DFT results

TiZrSe3Te in P3m1
functional: hybrid DFT (HSE06)
average DOS within approximately ±0.2 eV of the Fermi level: 0.231 states/eV per atom

CoAl2 in #225
functional: OFR2
average DOS within approximately ±0.2 eV of the Fermi level: 0.626 states/eV per atom
Fermi velocity averaged over the Fermi surface: 5.658 10⁵ m/s

Pd5AuIn2 in #139
functional: hybrid DFT (HSE06)
remark: doubtful: the average over energy may be far from the value at the Fermi level itself, and can even change the other way
average DOS within approximately ±0.2 eV of the Fermi level: 0.249 states/eV per atom

InSbTe3 in R3m
functional: rVV10
average DOS within approximately ±0.2 eV of the Fermi level: 0.166 states/eV per atom

ScPdGe in P-62m
functional: AM05
average DOS within approximately ±0.2 eV of the Fermi level: 0.567 states/eV per atom

ZrTi3C4 in #47
functional: hybrid DFT (HSE06)
average DOS within approximately ±0.2 eV of the Fermi level: 0.086 states/eV per atom

Pb4GeSn3 in #38
functional: DFT (r2SCAN)
average DOS within approximately ±0.2 eV of the Fermi level: 0.168 states/eV per atom

Mn2AlPb in #107, constrained to the Mn2AlGe lattice
functional: DFT (r2SCAN)
average DOS within approximately ±0.2 eV of the Fermi level: 0.542 states/eV per atom
Fermi velocity averaged over the Fermi surface: 2.218 10⁵ m/s

Mg2AuRh in P4/mmm
functional: optB88-vdW
average DOS within approximately ±0.2 eV of the Fermi level: 0.289 states/eV per atom

PtLiAgSb in #216
functional: HISS+SOC
average DOS within approximately ±0.2 eV of the Fermi level: 0.258 states/eV per atom
Fermi velocity averaged over the Fermi surface: 9.316 10⁵ m/s

Cr3Si in #225, +0.8% [001] uniaxial strain
functional: DFT (LDA)
remark: doubtful: the run may have ended in a false, metastable or unconverged electronic or spin state
average DOS within approximately ±0.2 eV of the Fermi level: 1.062 states/eV per atom
Fermi velocity averaged over the Fermi surface: 2.721 10⁵ m/s
maximum local spin moment: 0.000 μB

NbPtS2Se2 in P-3m1
functional: r2SCAN+D3(BJ)
average DOS within approximately ±0.2 eV of the Fermi level: 0.419 states/eV per atom

SnSi3CGe3 in #38
functional: DFT (LDA)
average DOS within approximately ±0.2 eV of the Fermi level: 0.246 states/eV per atom

Mg3Pd4Al2 in #164
functional: BEEF-vdW
average DOS within approximately ±0.2 eV of the Fermi level: 0.377 states/eV per atom

Ru2Al3 in I4/mmm, -2% uniaxial strain along [100]
functional: DFT (LDA)
average DOS within approximately ±0.2 eV of the Fermi level: 0.292 states/eV per atom
strain energy per atom: 4.925 meV atom⁻¹
uniaxial stress (tension positive): -5.881 GPa

YTiSi in #129
functional: revTPSS
average DOS within approximately ±0.2 eV of the Fermi level: 1.034 states/eV per atom

Ag, (111) plane strained biaxially by +3%
functional: DFT (r2SCAN)
average DOS within approximately ±0.2 eV of the Fermi level: 0.260 states/eV per atom
Fermi velocity averaged over the Fermi surface: 14.73 10⁵ m/s
ħω_p (directional average): 9.205 eV
free-carrier plasma energy in the ab plane: 9.137 eV
Drude plasma frequency for light polarized along c: 9.339 eV
⟨ρλ⟩ (orientational average): 8.722 10⁻¹⁶ Ω m²
lab value: unstrained Ag (Fm-3m): plasma energy = 9.1 eV (Drude, interband term separate), plasma energy = 9.1 eV (300 K, infrared Drude fit), plasma energy = 9.2 eV (optical constants)

Ti5Al2 in #12, P = 3 GPa
functional: hybrid DFT (HSE06)
average DOS within approximately ±0.2 eV of the Fermi level: 0.579 states/eV per atom

Zr4CN in #65, (010) plane strained biaxially by +1%
functional: TM
average DOS within approximately ±0.2 eV of the Fermi level: 0.595 states/eV per atom
direction-averaged in-plane stress σip (positive for tension): 3.557 GPa

V2Al in Cmcm, +3% biaxial strain in the (010) plane, other dimensions held
functional: r2SCAN+D3(BJ)-ATM
average DOS within approximately ±0.2 eV of the Fermi level: 0.885 states/eV per atom
strain energy per atom: 27.24 meV atom⁻¹
direction-averaged in-plane stress σip (positive for tension): 9.867 GPa

double perovskite Ba2ErSbO6
functional: DFT (r2SCAN)
average DOS within approximately ±0.2 eV of the Fermi level: 0.754 states/eV per atom
spin polarization ratio near the Fermi energy: -100 %
maximum local spin moment: 2.878 μB

Sc2TiZn in #123
functional: r2SCAN+rVV10
average DOS within approximately ±0.2 eV of the Fermi level: 0.876 states/eV per atom
Fermi velocity averaged over the Fermi surface: 2.355 10⁵ m/s

Ti3Zn2Ga in P-3m1, on the lattice of Sc3Zn2Ga
functional: r2SCAN+SOC
average DOS within approximately ±0.2 eV of the Fermi level: 0.909 states/eV per atom

CaCu5-type SrPt5, (10-10) plane strained biaxially by -2.4%
functional: hybrid DFT (HSE06)
average DOS within approximately ±0.2 eV of the Fermi level: 0.466 states/eV per atom
strain energy per atom: 22.28 meV atom⁻¹
direction-averaged in-plane stress σip (positive for tension): -8.129 GPa